DFT results

According to ωB97M-V//ωB97X-D3(BJ), the gas-phase dissociative ionization e⁻ + Te(OEt)2 → Te(OEt) + OEt⁺ (rearranged) + 2 e⁻ (remark: not checked against measurements) has a thermodynamic energy threshold E_thr at 0 K of 8.57 eV. According to r2SCAN-D4//ωB97X-D3(BJ), the gas-phase dissociative electron attachment e⁻ + FeCp(CO)2 → FeCp(CO)⁻ + CO (remark: not checked against measurements) has a thermodynamic energy threshold E_thr at 0 K of 1.11 eV.